Within r2SCAN, Pd8CuAg2 (C2/m) is found to have a PDOS(EF) of palladium 4d orbitals per eV per atom of Pd of 1.13, a PDOS(EF) of copper 3d orbitals per eV per atom of Cu of 0.31 and a PDOS(EF) of silver 4d orbitals per eV per atom of Ag of 0.11.
TiNbVAl (F-43m) was studied in r2SCAN, where its volume-normalised absorption cross-section of a small spherical particle in water over 400–700 nm equals 9.4 μm²/μm³ and its volume-normalised absorption cross-section of a small spherical particle in water over 700–1350 nm equals 2.9 μm²/μm³.
Tl2AgCaCl5 (Cmc2_1) was studied in r²SCAN+rVV10, where its distance to the convex hull equals 16 meV atom⁻¹, its cohesion energy equals 3.47 eV per atom, its theoretical density equals 5.01 g cm⁻³ and its formation energy E_f calculated with spin–orbit coupling (SOC) equals -1.582 eV per atom.
Within r²SCAN+U, V5O9 (P1) is found to have a me* (DOS) of 5.8 m_0, an effective conduction band density of states (300 K) of 3.5e+20 per cm³, an energy separation to the next conduction band of the same spin of 0.02 eV, a ΔE from CBM to opposite-spin CBM of 0.88 eV, a hole effective mass of 3.0 m_0 and a hole density-of-states effective mass of 2.4 m_0.
Sr3Hf2VO9 (C2/m) was studied in r²SCAN+U, where its elastic tensor component C46 equals -14.9 GPa.
Cs2Np2S5 (Cmce) was studied in r²SCAN+rVV10, where its volume per atom equals 27.4 Å³ per atom.
RbCdGeAs2 (P-1) was studied in r²SCAN+rVV10, where its me* at 16° from [01−1] equals 0.26 m_0, its me* at 11° from [101] equals 0.52 m_0 and its me* at 18° from [1−10] equals 1.3 m_0.
Within r2SCAN, Sr2ScPd3As4 (P-4m2) is found to have an elastic tensor component C11 of 122 GPa, an elastic tensor component C12 of 58.9 GPa, an elastic tensor component C13 of 72.0 GPa, an elastic tensor component C33 of 117 GPa, an elastic tensor component C44 of 34.4 GPa and an elastic tensor component C66 of 24.9 GPa.
K2Zn3RuF12 (R-3m) was studied in r2SCAN, where its magnetic moment at the Ru site equals 1.19 μ_B.
Within r2SCAN, Ti4VSiSb2 (I4/mcm) is found to have a d ln M/d ln V of 3.92 and an incompressibility K of 128 GPa.
Ca2La3Si3O13 (P63/m) was studied in r2SCAN, where its me* (DOS) equals 4.9 m_0, its effective conduction band density of states (300 K) equals 2.8e+20 per cm³, its energy separation to the next conduction band of the same spin equals 0.45 eV, its hole effective mass equals 5.9 m_0, its hole density-of-states effective mass equals 7.8 m_0 and its effective DOS Nv (T = 300 K) equals 5.5e+20 per cm³.
Within r²SCAN+rVV10, C18H19NO2 (P-1) is found to have a volume per atom of 9.0 Å³ per atom.
Ba3InSb2O9 (P-3m1) was studied in r2SCAN, where its imaginary part of the interband dielectric function at 3 eV equals 0.21 and its imaginary part of the interband dielectric function at 5 eV equals 1.3.
Within r2SCAN, PbF4 (I4/mmm) is found to have a r2SCAN gap without SOC of 2.70 eV.
C26H31N3O6 (P1) was studied in r²SCAN+rVV10, where its average Bader charge of C equals 0.32 e, its average Bader charge of H equals 0.06 e, its average Bader charge of O equals -1.21 e and its average Bader charge of N equals -0.96 e.
Within r2SCAN, Ba6AgAu2N (R3) is found to have a free-carrier plasma frequency of 1.19 eV, a √⟨v_F²⟩ of 1.86 ×10⁵ m/s, a ρλ of 69.4 ×10⁻¹⁶ Ω m², a minimum plasma frequency of 1.08 eV, a maximum plasma frequency of 1.40 eV and a figure of merit ρλ along the optimal transport axis of 53.7 ×10⁻¹⁶ Ω m².
Cs2VH4F10 (P21/c) was studied in r²SCAN+U shifted to the HSE06 gap, where its refractive index along the c axis at 589 nm equals 1.44, its refractive index for 589 nm light polarised parallel to the b-axis equals 1.46 and its refractive index n at 589 nm for polarisation normal to (100) equals 1.50.
Within r2SCAN, Pd6CuZn5 (Cmmm) is found to have a PDOS(EF) of palladium 4d orbitals per eV per atom of Pd of 0.11, a PDOS(EF) of copper 3d orbitals per eV per atom of Cu of 0.12 and a PDOS(EF) of zinc 3d orbitals per eV per atom of Zn of 0.007.
LiAg5F6 (C2/m) was studied in r2SCAN, where its formation energy equals -1.47 eV per atom.
Tl3NbS4 (I-43m) was studied in r2SCAN, where its r2SCAN gap without SOC equals 2.61 eV. When it is measured, the band gap is 2.58 eV.
Within r²SCAN+rVV10, laitakarite (Bi4Se3) (R-3m) is found to have a bulk elastic modulus of 38 GPa.
Within r2SCAN, NbCrGe (P-62m) is found to have a formation energy of -0.30 eV per atom.
CsPuSnTe3 (P2_1/m) was studied in r²SCAN+rVV10, where its magnetic moment at the Pu site equals 4.96 μ_B.
Within r2SCAN, Sc2Pt4GaAl (P4/mmm) is found to have an average Bader charge of Sc of 1.68 e, an average Bader charge of Pt of -1.46 e, an average Bader charge of Ga of 0.58 e and an average Bader charge of Al of 1.90 e.